Ge6Pb2Si3Sn in P31m, (10-10) slab, d_slab = 6.2 Å by r2SCAN → surface energy 0.6 J/m²
ordered Mg0.5Zn0.5O in P3m1, (11-20) slab, d_slab = 9.8 Å by LDA (remark: doubtful: it includes the strain energy of another functional's geometry) → surface energy 1.4 J/m²
CdZn2O3 in P3m1, (11-20) surface, 5.1 Å film by PBEsol+D3 (remark: doubtful: it includes the strain energy of another functional's geometry) → surface energy 1.2 J/m²
ordered Zr0.5Hf0.5O2 in I-4m2, (100) slab, d_slab = 4.0 Å by revPBE (remark: doubtful: it includes the strain energy of another functional's geometry) → surface energy 0.7 J/m²